First-principles data

barium-doped tetragonal Hf0.5Zr0.5O2 (space group P42/nmc) with Ba on 6.25% of its cation sites and compensating vacancies on 3.12% of its O sites, stress-free, Hf15Zr15Ba2O62 SQS supercell, one configuration; DFT-LDA (remark: not checked against measurements; the tetragonal cell is distorted, and is tetragonal only on average); tr(ε∞)/3 5.26
bare (110) face of tungsten, Hf(NO3)4 adsorbed on a full inhibitor layer of bis(dimethylamino)dimethylsilane (bound by SiMe2(NMe2)2 → SiC4H12N* + C2H6N*; 1.3 per nm²), cell footprint 1.48 nm²; r2SCAN+rVV10 (remark: not checked against measurements; the adsorbed precursor is ionized, so this holds only at about one per cell); adsorption energy of the intact molecule, negative when bound -0.96 eV
tetragonal (P42/nmc) ZrO2 with Be on 3.12% of the cation sites and compensating vacancies on 1.56% of the O sites, clamped to the polar phase's (111) plane at 0% biaxial strain, in its own lowest orientation, one quasi-random Zr31BeO63 cell; HSE06 on r2SCAN+rVV10 geometries (remark: not checked against measurements); theoretical energy gap (counting any defect levels) 5.64 eV
oxygen vacancy in amorphous In–Ga–Zn–O (In:Ga:Zn = 1:1:2), number of atoms: 162, sample index: 4; DD-PBE0 + transition-state theory with r2SCAN prefactors (remark: a learned potential made the glass; not checked against measurements; corrected for the glass's own relaxation); log10 defect diffusivity (cm²/s), 100 °C, EF at conduction band minimum, trapping at q = 0 -29.5; log10 defect diffusivity (cm²/s), 200 °C, EF at conduction band minimum, trapping at q = 0 -23.5; log10 defect diffusivity (cm²/s), 300 °C, EF at conduction band minimum, trapping at q = 0 -19.7; log10 defect diffusivity (cm²/s), 400 °C, EF at conduction band minimum, trapping at q = 0 -17.0
hexagonal AlN (No. 186), hexagonal wurtzite, uniaxial [0001] tension superimposed on a constant hydrostatic tensile preload of 2 GPa, other stresses relaxed, stress and strain zeroed after preloading; r2SCAN meta-GGA; d_min(Al–N) at peak stress (neighbor pairs of the unstrained lattice) 1.9 Å; maximum Al–N bond length at peak stress (bonds as defined in the unstrained crystal) 2.19 Å
cubic Ni3Si (No. 221), migration of the oxygen interstitial; r2SCAN + harmonic transition-state theory (remark: not checked against measurements); log10 of the diffusion coefficient in m²/s at 100 °C -18.8; log10 of the diffusion coefficient in m²/s at 400 °C -13.2; log10 of the diffusion coefficient in m²/s at 800 °C -10.6; apparent activation energy of the diffusion coefficient at 400 °C 0.93 eV; log10 of the diffusion pre-exponential factor D0 (m²/s) at 400 °C -6.2
hydroxyl-covered wurtzite-type ZnO(0001) bearing 5.6 bridge-bonded OH groups per square nanometer, surface O atom (bonded to H and 2 Zn; accepting an H bond from O, donating an H bond to O; 0.2 Å above the adsorbate-free surface's top heavy atom; one of 2 alike) beside intact adsorbed EtOH, surface concentration Γ = 0.92 nm⁻²; r2SCAN ΔSCF on r2SCAN+rVV10 geometries (remark: the slab has an unscreened polarization field; the slab's own field lowers the top's lines by roughly 0.2 eV against the substrate's; at best metastable, as a reacted form is lower; a bond of the surface opens); EB(O 1s) (adsorbate-free surface E_vac = 0, calibrated to one experimental line) 533.96 eV; EB(O 1s) − EB(substrate O 1s) 0.68 eV; initial-state O 1s chemical shift referenced to the substrate signal -0.25 eV
the aqueous cleavage of the Si-N bond of Si(NH2)3-NHSiF3 (a cluster model of silicon nitride) by water (helped by H3PO4), 3 further explicit waters, etchant at 1 mol/L, associative path; ωB97M-V/SMD//B3LYP-D4 (remark: this method missed its lab check); relative electronic energy of the pre-reactive complex (separated reactants set to zero) -74.1 kJ mol⁻¹; electronic energy of the first transition state (Si-O bond formation) relative to the separated reactants -54.5 kJ mol⁻¹; electronic energy of the first intermediate (adduct) relative to the separated reactants -94.9 kJ mol⁻¹; ΔE(TS2, H transfer) relative to separated reactants -74.6 kJ mol⁻¹; electronic energy change on forming the second intermediate (an adduct) from the isolated reactants -82.7 kJ mol⁻¹; E_rel of TS3 (2 H transfers, electronic energy, zero at isolated reactants) -82.6 kJ mol⁻¹
amorphous InGaZnO_x (In/Ga/Zn molar ratio 1/4/1), Ga atom (bonded to 4 O; 3.26 Å from the defect) at interstitial H (charge -1; as a hydroxyl; nearest metals Ga at 2.4 Å, Ga at 2.5 Å, Ga at 2.9 Å, In at 3.1 Å and Ga at 3.3 Å); LAK on r2SCAN geometries (remark: such values missed their lab check; a learned potential made the glass; metals trap two of the electrons, and in HSE06 such forms are almost never as stable as charge +1); ⁷¹Ga quadrupolar coupling constant C_Q -11.4 MHz
elementary step CH2NH* + * → CHNH* + H* on Ni(111); harmonic transition-state theory on r2SCAN+rVV10//rev-vdW-DF2 (remark: the same calculation in rev-vdW-DF2 missed its lab check on barriers); base-10 logarithm of the forward reaction rate constant in s⁻¹ at 200 °C 10.9; base-10 logarithm of the forward reaction rate constant in s⁻¹ at 300 °C 11.3; base-10 logarithm of the forward reaction rate constant in s⁻¹ at 400 °C 11.6; base-10 logarithm of the per-site reverse rate constant in s⁻¹ at 300 °C and unit coverages 7.8; log₁₀ of the surface reaction probability per collision from the gas phase at 300 °C 0.0
gaseous CHCl2I, name: dichloroiodomethane; ωB97M-V without VV10//ωB97X-D3(BJ); μ 0.94 D
single Mo atom on freestanding monolayer 1H-MoS2 with a top-and-bottom S pair both substituted by O; r2SCAN+rVV10 (remark: this method missed its lab check); Eb at the lowest-energy site, relative to the free atom (positive = bound) 2.90 eV; saddle-point energy for permeation relative to the free atom 0.85 eV; lowest-energy-site energy with respect to bulk molybdenum 3.10 eV; relative energy of the pass-through transition state (zero: Mo atom in its bulk) 6.84 eV; energy relative to an adatom on the pristine sheet at its deepest site -1.72 eV; energy change from an adatom on the pristine sheet to the transition state for crossing the sheet 2.03 eV
InGaZnO4 with an amorphous structure, O atom (bonded to 1 In, 1 Ga and 2 Zn; 2.97 Å from the defect) at interstitial H (charge -1; as H on metal; nearest metals Ga at 1.7 Å, Zn at 1.7 Å, Ga at 3.0 Å, In at 3.3 Å and Ga at 3.4 Å); r2SCAN meta-GGA (remark: such values missed their lab check; a learned potential made the glass; the structure isn't a minimum in HSE06; usually not the lowest form at this charge); oxygen-17 quadrupolar coupling C_Q -2.87 MHz; asymmetry ηQ of the quadrupole coupling tensor 0.70
amorphous Si3N4 with 4.3 NH2 and 4.3 NH per 100 Å² of surface, bis(cyclopentadienyl)dihydridomolybdenum adsorbed on a full inhibitor layer of acetylacetone (enol) (bound by Hacac + NH2* → C5H7O2* + NH3; 3.4 per nm²), cell footprint 1.16 nm²; transition-state theory on rev-vdW-DF2//r2SCAN+rVV10 (remark: not checked against measurements; one patch of a glass that a learned potential made; the slab has a lower form; with estimated vibrations); activation energy for molecular desorption from the Arrhenius equation at 250 °C 0.49 eV; log10 k_des (k_des in s⁻¹) for desorption of the intact molecule at 150 °C 11.2; log10 k_des (k_des in s⁻¹) for desorption of the intact molecule at 250 °C 12.3; log10 k_des (k_des in s⁻¹) for desorption of the intact molecule at 350 °C 13.1
HfO2 (orthorhombic, (100) orientation) on SiO2 (amorphous), interstitial O (charge -2; 4.1 Å into the amorphous SiO2 from the interface; nearest its centre are O at 0.0 Å, Si at 1.6 Å and Si at 1.7 Å) in a stack; PBEsol on HSE06 geometries (remark: atoms' shifts narrowly missed their lab check; one small model of the interface; atoms move off their sites); defect-induced initial-state Si 2p core-level shift for one atom 1.6 Å from the defect center -0.86 eV; defect-induced initial-state Si 2p core-level shift for one atom 1.7 Å from the defect center -1.37 eV; defect-induced initial-state O 1s core-level shift for one atom 2.4 Å from the defect center -2.47 eV; defect-induced ΔEB(O 1s) (initial state, one atom 2.5 Å from the defect center, lower of 2 distinct values there) -1.84 eV; defect-induced O 1s core-level binding energy shift (initial-state approximation, single atom at 2.5 Å from the defect centre, higher-valued of 2 groups there) -0.96 eV; defect-induced initial-state O 1s core-level shift for one atom 2.7 Å from the defect center -0.64 eV
H-terminated Si(100)-(2×1) (one H per dimer atom), band of the Si-H stretch of SiH bonded to three Si (4 modes per cell) at the reacting site before the step Si-H* + SiCl4 → Si-SiCl3* + HCl, cell covering 1.2 square nanometres; rev-vdW-DF2; intensity-weighted ⟨ν̃_harm⟩ 2082 cm^-1